First-principles data

1. Bi3O3(AsO4) (R3m): r2SCAN CBM effective mass 1.10 m₀
2. CaMg30FeO32 (P4/mmm): r2SCAN+U CBM effective mass 2.40 m₀
3. Cu6OF11 (P1): r2SCAN CBM effective mass 6.20 m₀
4. PON (P1): r2SCAN CBM effective mass 0.85 m₀